{"compound": "a free-standing (112) film of 8 cation layers cut from tetragonal (P42/nmc) HfO2", "system": "indexed on a 3.6 × 3.6 × 5.2 Å cell, with 1 NH3 taken up on each face per 36 Å² cell", "method": "r2SCAN+rVV10", "remark": "not checked against measurements; it may have no barrier to the lower form; only metastable", "mean bond length of NH2 bound to 1 cation (at the surface) [Å]": 2.02, "mean Bader charge of NH2 bound to 1 cation (at the surface) [e]": -0.56, "mean bond length of O bound to 3 cations (at the surface) [Å]": 2.08, "mean Bader charge of O bound to 3 cations (at the surface) [e]": -1.31, "mean bond length of OH bound to 1 cation (at the surface) [Å]": 1.96, "mean Bader charge of OH bound to 1 cation (at the surface) [e]": -0.65}